First-principles data

* wurtzite indium nitride, substitutional Al on the In site (AlIn): r²SCAN aluminum Bader net charge at a total defect charge of 0 2.49 e
* clean α-Al2O3(0001) surface, top Al atom (originally bonded to 3 O) carrying 2 CF3COO (the surface has 2 H on its O atoms), surface area of 1.37 nm² per cell: r2SCAN+rVV10 (remark: a state may be metastable) atoms-in-molecules (AIM) Bader charge of Al 2.60 e, net Bader charge of all ligands -1.79 e, outward atomic displacement of Al 0.98 Å, length of the shortest bond between Al and a surface atom 1.74 Å, residual coordination number of the Al atom to the surface 3